We ran r²SCAN with HSE06 band edges on Ti5Si3 on Cd2SeTe(001) (remark: this method failed a lab check: a barrier's change between two contacts on one III–V crystal; this method failed a lab check: a barrier's change between two nitrides or other such compounds on Si or Ge) and found that its electron barrier is -0.145 eV and its hole barrier is 1.24 eV. When the Hf(0001)/monolayer WS2 junction is calculated with r²SCAN+rVV10 (remark: the sheet didn't stay whole), the unrelaxed work of separation is 2.66 J/m², the spacing is 1.80 Å, the work function of the contact is 4.57 eV and the change of vacuum level on adding the sheet is -0.0144 eV. When P-62m SrP(10-10) on I4/mmm Rb2HgO2(001) is calculated with r²SCAN+rVV10, the work of separation is 0.459 J/m², the shortest distance across is 2.50 Å and the interface dipole is 2.69 eV. We ran HSE06+SOC on Zn0.1875Cd0.8125Se/Cd0.5Mg0.5S0.3125Se0.3125Te0.375 on InP(001) and found that its electron barrier from the first layer into the second is 0.532 eV, its hole barrier from the first layer into the second is -0.257 eV, its calculated first layer's gap is 1.46 eV and its calculated second layer's gap is 1.73 eV. We ran r²SCAN+rVV10 with HSE06 band edges on the MgGeAs2(001)/BaO(100) interface and found that its valence offset (film less substrate) is 1.37 eV and its conduction offset (film less substrate) is -0.343 eV. When tetragonal LaSrN4 in P4/mmm, tetragonal is calculated with r²SCAN (remark: the magnetic order is undecided), the largest atomic moment is 0.21 μB, the magnetisation is 0.08 T, the size of the spin polarisation at Fermi level is 47 % and the lead of parallel spins over the best other order is 1 meV per magnetic atom. When TiN(100)/Mg2V2O7(001) is calculated with r²SCAN+rVV10 (remark: this method failed a lab check: work of separation), the work of separation is 1.51 J/m². We ran r²SCAN with HSE06 band edges on the Ti3La/ZrO2 interface (remark: a learned potential made the glass; doubtful) and found that its hole barrier is 4.32 eV. We ran r²SCAN on Tl on InAlP2(110) and found that its interface energy is 0.703 J/m². When HfSe2(0001) with a Cd(0001) overlayer is calculated with r²SCAN+rVV10 with HSE06 band edges (remark: this method failed a lab check: a barrier's change between two metals on one substrate), the electron barrier is 0.193 eV and the hole barrier is 0.806 eV. We ran r²SCAN+rVV10 with HSE06 band edges on BaCu2O2(001) with an YMg(100) overlayer (remark: this method failed a lab check: a barrier's change between two metals on one substrate) and found that its electron barrier is 0.150 eV and its hole barrier is 2.43 eV. When Cs2PbCl6(100)/Cu2ZnSnS4(001) is calculated with r²SCAN+rVV10, the work of separation is 0.602 J/m², the shortest distance across is 2.21 Å and the interface dipole is 0.315 eV. We ran r²SCAN+rVV10 on a Pb(001) coating on LiCl(110) and found that its spacing is 3.39 Å. We ran r²SCAN+rVV10 with HSE06 band edges on Pm-3m RuAl(110) on P213 ZrOS(110) (remark: this method failed a lab check: a barrier's change between two metals on one substrate) and found that its electron barrier is 0.928 eV and its hole barrier is 2.55 eV. We ran r²SCAN+rVV10 on Si(100)/NaBr(100) and found that its work of separation is 0.359 J/m², its shortest distance across is 2.50 Å and its interface dipole is 1.34 eV. We ran r²SCAN+rVV10 on Pm-3m LaB6(111) on Pnma Tl2BeF4(100) (remark: this method failed a lab check: work of separation) and found that its work of separation is 0.727 J/m². When the AlAsSb (Sb content 75%)/Hg0.4375Cd0.5625S0.6875Te0.3125 heterojunction, pseudomorphic on InAs(110) is calculated with HSE06+SOC, the hole barrier from the first layer into the second is 0.535 eV, the calculated first layer's gap is 1.47 eV and the calculated second layer's gap is 0.657 eV. We ran HSE06+SOC on the ZnSe/ZnCdSe (Zn content 62.5%) heterojunction, pseudomorphic on ZnSe(001) and found that its electron barrier from the first layer into the second is -0.416 eV, its hole barrier from the first layer into the second is -0.0879 eV, its calculated first layer's gap is 2.32 eV and its calculated second layer's gap is 1.82 eV. When the LaOI homobilayer is calculated with r²SCAN+rVV10 (remark: this method failed a lab check: normal stiffness), the normal stiffness is 29.6 GPa/nm. We ran r²SCAN+rVV10 on C2/c SnNb2O6(100) on Cmcm Ta3N5(001) and found that its work of separation is 1.18 J/m², its shortest distance across is 2.11 Å and its interface dipole is 0.0440 eV. When cubic Sc2CuSe4 in Fd-3m, cubic is calculated with r²SCAN, the magnetic moment is 0.00 μB/atom. We ran r²SCAN+rVV10 on a Ta(110) coating on β-gallia-type Al2O3(100) (remark: this method failed a lab check: a work of adhesion's change between two substrates) and found that its work of separation is 0.790 J/m², its work of adhesion (at most twice the metal's surface energy) is 0.792 J/m² and its contact angle is 136 degrees. We ran r²SCAN+rVV10 on P4/nmm SrHBr(001) on P-42m AgIn5Se8(001) and found that its work of separation is 0.351 J/m², its shortest distance across is 3.00 Å and its interface dipole is -0.0128 eV. When tetragonal MoO2(100)/Hf2Si(101) is calculated with r²SCAN+rVV10, the work of separation is 3.57 J/m², the shortest distance across is 2.04 Å and the contact potential is 2.86 eV. We ran r²SCAN+rVV10 with HSE06 band edges on R-3m Ba3Nb2O8(01-12) on Pnma SrCO3(001), fit 2 and found that its valence offset (film less substrate) is -0.320 eV and its conduction offset (film less substrate) is -0.532 eV. We ran r²SCAN+rVV10 on CaZrO3(001)/TiCoSb(110) and found that its work of separation is 2.29 J/m², its shortest distance across is 1.87 Å and its interface dipole is -1.40 eV. We ran r²SCAN on the CoPt/Al2O3 interface (remark: a learned potential made the glass) and found that its work function of the parted electrode is 4.79 eV and its unrelaxed work of separation is 1.44 J/m². When PbSe(100)/cubic CdS(110) is calculated with r²SCAN+rVV10, the work of separation is 0.394 J/m², the shortest distance across is 2.86 Å and the interface dipole is -0.769 eV. When ZrNBr on SiH is calculated with r²SCAN+rVV10 with HSE06 band edges (remark: this method failed a lab check: barrier for holes), the hole barrier from the lower sheet into the upper is 1.44 eV. We ran r²SCAN+rVV10 with HSE06 band edges on the SrS2(001)/Cu2HgSiTe4(001) interface and found that its valence offset (film less substrate) is -1.43 eV and its conduction offset (film less substrate) is 0.252 eV. When KBr(110) with a Ho(10-11) overlayer is calculated with r²SCAN+rVV10 with HSE06 band edges (remark: this method failed a lab check: a barrier's change between two metals on one substrate; 4f levels left out), the electron barrier is 0.838 eV and the hole barrier is 4.68 eV. When the (111) double perovskite MoNiBa2O6 surface is calculated with r²SCAN+U, the surface energy is 1.04 J/m2.